## Nb<sub>5</sub>MoN<sub>6</sub> [Amm2, No. 38]
DFT (PBE) results
E<sub>f</sub>: -0.99 eV/atom

## SrNbSbS<sub>6</sub> [P312, No. 149]
SevenNet-0 (machine-learned potential) results
E<sub>f</sub>: -0.81 eV/atom

## ordered Sc<sub>0.5</sub>In<sub>0.5</sub>N [P3m1, No. 156]
PET-OMAD-S+D3(BJ) (machine-learned potential) results
E<sub>f</sub>: -0.95 eV/atom

## Cd<sub>3</sub>SnS<sub>2</sub>Se<sub>2</sub> [P3m1, No. 156]
DFT (PBE) results
E<sub>f</sub>: -0.52 eV/atom